Calculations on the gas-phase reaction Sb(NMe2)3 + HF → SbF(NMe2)2 + HNMe2 with r2SCAN-D4//PBE0-D3(BJ) (remark: not checked against measurements; the reactants first form a complex; the barrier from the reactants' complex may be much higher) yield a one-step activation enthalpy at 298 K relative to the separated reactants of -55.4 kJ mol⁻¹.